## intermetallic Pd3AuSn2 in P-3m1, under uniaxial strain of +2% in the [1-100] direction
GGA-PBEsol results
mean transverse strain ε_trans: -0.824 %

## W2Si3C5 in R3m, under uniaxial strain of +2% in the [0001] direction
GGA-PBEsol results
mean transverse strain ε_trans: -0.468 %

## strontium calcium ruthenium oxide SrCaRu2O6 in I-42m, under uniaxial strain of +1.5% in the [110] direction
GGA-PBEsol results
mean transverse strain ε_trans: -0.687 %

## monoclinic H2CdO2, under uniaxial strain of -2% in the [100] direction
GGA-PBEsol results
mean transverse strain ε_trans: 0.751 %